With r2SCAN+rVV10, we obtain for Pb substituting for Sb in Mn2Pd4SnSb [R-3m] (1 in 4) a near-Fermi-level density of states (DOS, window half-width ≈ 0.4 eV) of 0.390 states/eV per atom, a spin polarization around the Fermi energy of -7.04 %, a total spin magnetic moment of the cell of 35.37 Bohr magnetons and a maximum spin magnetic moment on a single atom of 4.300 Bohr magnetons.
With BEEF-vdW, we obtain for a neutral Zr-on-Ge antisite in Zr2Cu2GeSiSb2 [P-4m2] (32-atom cell) a near-Fermi-level density of states (DOS, window half-width ≈ 0.4 eV) of 0.392 states/eV per atom.
Calculations on a neutral rhodium-site vacancy in La1 Rh2 Zn3 [P6/mmm] (36-atom cell) with r2SCAN yield a near-Fermi-level density of states (DOS, window half-width ≈ 0.4 eV) of 0.501 states/eV per atom.
With HISS, we obtain for a neutral Ca-on-W antisite in CaW2B6 [Immm] (27-atom cell) a near-Fermi-level density of states (DOS, window half-width ≈ 0.4 eV) of 0.179 states/eV per atom.
With PBEsol, we obtain for zinc substituting for aluminum (site 4 of 4) in Al9 Cu2 Ir1 [P4/mmm] (1 in 36) a near-Fermi-level density of states (DOS, window half-width ≈ 0.4 eV) of 0.334 states/eV per atom.
Calculations on a neutral titanium-site vacancy (site 1 of 3) in C4 Ti7 V1 [R3m] (24-atom cell) with HSE06 yield a near-Fermi-level density of states (DOS, window half-width ≈ 0.4 eV) of 0.396 states/eV per atom.
With PBEsol, we obtain for Fe1 Nb2 S6 [C2/m] a near-Fermi-level density of states (DOS, window half-width ≈ 0.4 eV) of 0.387 states/eV per atom, a spin polarization around the Fermi energy of -52.13 % and a maximum spin magnetic moment on a single atom of 2.421 Bohr magnetons.
Calculations on vanadium substituting for titanium in Cr2 Ti1 [Fd-3m] (1 in 8) with r2SCAN-L yield a near-Fermi-level density of states (DOS, window half-width ≈ 0.4 eV) of 0.663 states/eV per atom.
Calculations on a neutral indium-on-zirconium antisite defect in In1 Sb2 Zr1 [Amm2] (24-atom cell) with PBEsol yield a near-Fermi-level density of states (DOS, window half-width ≈ 0.4 eV) of 0.449 states/eV per atom.
With HSE06, we obtain for RuFeSi [Cmcm] a near-Fermi-level density of states (DOS, window half-width ≈ 0.4 eV) of 0.372 states/eV per atom, a spin polarization around the Fermi energy of -38.48 % and a maximum spin magnetic moment on a single atom of 3.124 Bohr magnetons.
Calculations on barium substituting for strontium (16-fold site) in P2 Pd5 Sr2 [P4/mmm] (1 in 8) with PBEsol yield a near-Fermi-level density of states (DOS, window half-width ≈ 0.4 eV) of 0.403 states/eV per atom.
Calculations on Al1 Au2 Ba1 Ga1 [Cmme] with HSE06 yield a near-Fermi-level density of states (DOS, window half-width ≈ 0.4 eV) of 0.472 states/eV per atom.
With PBEsol+SOC, we obtain for gold substituting for titanium in Ti$_{2}$ZnN MAX phase (25% Au) a near-Fermi-level density of states (DOS, window half-width ≈ 0.4 eV) of 0.386 states/eV per atom.
Calculations on zinc substituting for gallium in Ga2 La2 Sn1 [P4/mbm] (1 in 12) with PBEsol yield a near-Fermi-level density of states (DOS, window half-width ≈ 0.4 eV) of 0.649 states/eV per atom.
Calculations on Co1 Ni2 Pd1 [P4/mmm] with r2SCAN yield a near-Fermi-level density of states (DOS, window half-width ≈ 0.4 eV) of 1.019 states/eV per atom, a spin polarization around the Fermi energy of -68.85 % and a maximum spin magnetic moment on a single atom of 2.069 Bohr magnetons.
With rMGGAC, we obtain for bismuth substituting for ruthenium in ruthenium monoboride [P-6m2] (1 in 18) a near-Fermi-level density of states (DOS, window half-width ≈ 0.4 eV) of 0.295 states/eV per atom.
Calculations on Si4 Sn3 [C2/m] with HISS yield a near-Fermi-level density of states (DOS, window half-width ≈ 0.4 eV) of 0.011 states/eV per atom.
With r2SCAN, we obtain for antimony substituting for tin in Ag3 In4 Sn1 [P3m1] (1 in 4) (remark: doubtful: the cells may differ in a second way, such as a distortion that only some of them made, so their differences needn't come from the stated change) a near-Fermi-level density of states (DOS, window half-width ≈ 0.4 eV) of 0.362 states/eV per atom.
With TM, we obtain for Ir1 Ni7 Pt4 [P-3m1] a near-Fermi-level density of states (DOS, window half-width ≈ 0.4 eV) of 1.229 states/eV per atom, a spin polarization around the Fermi energy of -47.60 % and a maximum spin magnetic moment on a single atom of 0.826 Bohr magnetons.
Calculations on Nb1 S6 Se2 W3 [P3m1] with HSE06+D3(BJ) yield a near-Fermi-level density of states (DOS, window half-width ≈ 0.4 eV) of 0.169 states/eV per atom.
With LDA, we obtain for a neutral bismuth-site vacancy in Ag3 Bi3 Ga1 S8 [R-3m] (30-atom cell) a near-Fermi-level density of states (DOS, window half-width ≈ 0.4 eV) of 0.496 states/eV per atom.
With r2SCAN, we obtain for the neutral magnesium self-interstitial in C1 Mg2 N1 Zr4 [P-3m1] (32-atom cell) a near-Fermi-level density of states (DOS, window half-width ≈ 0.4 eV) of 0.557 states/eV per atom.
With LDA, we obtain for a neutral Ir vacancy in Mg2Ir2Al [Immm] (30-atom cell) a near-Fermi-level density of states (DOS, window half-width ≈ 0.4 eV) of 0.382 states/eV per atom.
Calculations on a neutral aluminum-on-scandium antisite defect in Al1 Cu3 Sc2 [P6$_{3}$/mmc] (36-atom cell) with BEEF-vdW yield a near-Fermi-level density of states (DOS, window half-width ≈ 0.4 eV) of 0.729 states/eV per atom.
Calculations on a neutral silicon-site vacancy (site 4 of 6) in C1 Ge3 Si6 [Imm2] (50-atom cell) with AM05 (remark: doubtful: the average over energy may be far from the value at the Fermi level itself, and can even change the other way) yield a near-Fermi-level density of states (DOS, window half-width ≈ 0.4 eV) of 0.102 states/eV per atom.
Calculations on cobalt substituting for ruthenium in Pt1 Ru1 Ta2 [I4/mmm] (1 in 8) with PBEsol yield a near-Fermi-level density of states (DOS, window half-width ≈ 0.4 eV) of 0.729 states/eV per atom.
Calculations on lithium substituting for copper in Cu1 Ga1 Zr1 [Pnma] (1 in 8) with HSE06 yield a near-Fermi-level density of states (DOS, window half-width ≈ 0.4 eV) of 0.483 states/eV per atom.
With r2SCAN, we obtain for a neutral Pd vacancy in Mg3Pd [P63cm] (24-atom cell) a near-Fermi-level density of states (DOS, window half-width ≈ 0.4 eV) of 0.403 states/eV per atom.
Calculations on a neutral phosphorus-on-sulfur antisite defect (site 3 of 3) in a sheet of Ag1 P2 S6 V1 (20-atom cell) with r2SCAN (remark: not the ground state) yield a near-Fermi-level density of states (DOS, window half-width ≈ 0.4 eV) of 0.295 states/eV per atom, a spin polarization around the Fermi energy of 36.42 %, a total spin magnetic moment of the cell of 3 Bohr magnetons and a maximum spin magnetic moment on a single atom of 1.564 Bohr magnetons.
With HSE06, we obtain for Ba2 Ga1 Mg2 [P-1] a near-Fermi-level density of states (DOS, window half-width ≈ 0.4 eV) of 0.545 states/eV per atom.
Calculations on a neutral Y interstitial in Y2ZrPd9 [P4/mmm] (24-atom cell) with r2SCAN yield a near-Fermi-level density of states (DOS, window half-width ≈ 0.4 eV) of 0.199 states/eV per atom.
Calculations on silicon substituting for aluminum in Al1 Ge7 Hf4 [C2] (1 in 4) with PBEsol yield a near-Fermi-level density of states (DOS, window half-width ≈ 0.4 eV) of 0.224 states/eV per atom.